DFT results

When a vanadium atom occupying an In lattice site in In3AlAs4 (P-43m, No. 215) (ordered alloy) is calculated with r2SCAN+rVV10 with HSE06 band edges (remark: a charge may not be stable; this method missed its lab check), the most positive stable charge is 1 e and the lower end of the stable charge-state range is 0.00 e.

We ran r2SCAN with HSE06 band edges on Pt on Ga's site in Ga7AlAs8 (F-43m) (an ordered alloy, on the 4a site with 4 As neighbours at a mean 2.46 Å) (remark: a further charge may be stable) and found that its most positive stable charge is 0.00 e.

When the point defect Ca_Nb in ferroelectric lithium niobate (R3c, No. 161) is calculated with r2SCAN with HSE06 band edges (remark: a further charge may be stable), the most positive stable charge is 1 e and the lower end of the stable charge-state range is -3 e.

We ran DD-RSH-CAM on the point defect Bi_Te in tellurantimony (antimony telluride) (substitutional on Wyckoff letter c (multiplicity 6), antimony coordination number 3, mean neighbour distance 3.00 Å) (remark: this method missed its lab check) and found that its most positive stable charge is 0.00 e and its lower end of the stable charge-state range is -1 e.

When the point defect Co_i in Al2SbAs (P-4m2, No. 115) (ordered alloy) is calculated with r2SCAN+rVV10 with HSE06 band edges (remark: a lower state may be missing; a further charge may be stable), the most positive stable charge is 1 e and the lower end of the stable charge-state range is 0.00 e.

We ran HSE06 hybrid DFT on Zr on In's site in InAl3As4 (P-43m) (an ordered alloy) (remark: a further charge may be stable; this method missed its lab check) and found that its most positive stable charge is 1 e and its lower end of the stable charge-state range is 0.00 e.

We ran HSE06 hybrid DFT on the point defect Li_i in Al4Sb3As (P-43m, No. 215) (ordered alloy) (remark: a lower state may be missing; this method missed its lab check) and found that its most positive stable charge is 1 e and its lower end of the stable charge-state range is 0.00 e.

When the point defect B_Zr in antiferroelectric lead zirconate is calculated with HSE06 hybrid DFT (remark: a further charge may be stable; not checked against measurements), the most positive stable charge is 1 e and the lower end of the stable charge-state range is -5 e.

When Cr on Zr's site in ZrSiO4 (I41/amd) is calculated with HSE06 hybrid DFT (remark: this method missed its lab check), the most positive stable charge is 1 e and the lower end of the stable charge-state range is -2 e.

When Ag on Mg's site in MgZn3Se4 (P-43m) (an ordered alloy) is calculated with r2SCAN with HSE06 band edges (remark: a further charge may be stable; this method missed its lab check), the most positive stable charge is 0.00 e and the lower end of the stable charge-state range is -1 e.

We ran r2SCAN with HSE06 band edges on the point defect Mn_Al in Al7BN8 (Cm, No. 8) (ordered-alloy cell, site 4b, N coordination number 4, mean interatomic distance to these N atoms 1.90 Å) (remark: a charge may not be stable; this method missed its lab check) and found that its most positive stable charge is 3 e.

We ran DD-RSH-CAM on the point defect Ag_Ga in GaAl3P4 (P-43m, No. 215) (ordered alloy) and found that its most positive stable charge is 1 e and its lower end of the stable charge-state range is -2 e.

We ran HSE06 hybrid DFT on the point defect Ce_Ta in LiNbO3-type lithium tantalate (remark: not checked against measurements) and found that its most positive stable charge is 3 e and its lower end of the stable charge-state range is -2 e.

When the point defect P_Se in rock salt lead selenide is calculated with DD-RSH-CAM (remark: this method missed its lab check), the most positive stable charge is 0.00 e and the lower end of the stable charge-state range is -1 e.

We ran DD-RSH-CAM on the point defect Fe_Ta in B-tantalum pentoxide (remark: a further charge may be stable; this method missed its lab check) and found that its most positive stable charge is 1 e and its lower end of the stable charge-state range is -3 e.

When the point defect Pd_i in InAl3P4 (P-43m, No. 215) (ordered alloy) is calculated with DD-RSH-CAM (remark: a lower state may be missing; a further charge may be stable; this method missed its lab check), the most positive stable charge is 1 e and the lower end of the stable charge-state range is 0.00 e.

We ran DD-RSH-CAM on Li on Al's site in rhombohedral LaAlO3 (R-3c) (remark: a further charge may be stable) and found that its most positive stable charge is 2 e and its lower end of the stable charge-state range is -2 e.

When the point defect Li_i in luzonite Ga3AlAs4 (P-43m, No. 215) (ordered alloy) is calculated with r2SCAN with HSE06 band edges (remark: a lower state may be missing), the most positive stable charge is 1 e and the lower end of the stable charge-state range is 0.00 e.

We ran DD-RSH-CAM on the point defect Ga_Zn in zinc blende ZnS (F-43m, No. 216) (remark: this method missed its lab check) and found that its most positive stable charge is 1 e and its lower end of the stable charge-state range is -1 e.

We ran r2SCAN with HSE06 band edges on the point defect Mn_i in alpha-aluminum fluoride (R-3c, No. 167) (remark: a lower state may be missing; a further charge may be stable; the carriers may be the host's own; a charge may not be stable; the guest may have taken a host atom's site) and found that its most positive stable charge is 4 e.

We ran r2SCAN+rVV10 with HSE06 band edges on the point defect Mn_i in α-arsenic telluride (remark: a lower state may be missing; a further charge may be stable; this method missed its lab check) and found that its most positive stable charge is 2 e and its lower end of the stable charge-state range is 0.00 e.

We ran HSE06 hybrid DFT on the point defect Ag_i in hafnon (hafnium silicate) (remark: a lower state may be missing; the carriers may be the host's own; a charge may not be stable; a further charge may be stable; this method missed its lab check) and found that its most positive stable charge is 3 e.

We ran r2SCAN with HSE06 band edges on I on P's site in zinc-blende GaP (F-43m) (remark: a further charge may be stable) and found that its most positive stable charge is 2 e and its lower end of the stable charge-state range is 0.00 e.

When an Er atom occupying a B lattice site in zinc-blende BAs is calculated with r2SCAN with HSE06 band edges, the most positive stable charge is 2 e and the lower end of the stable charge-state range is 0.00 e.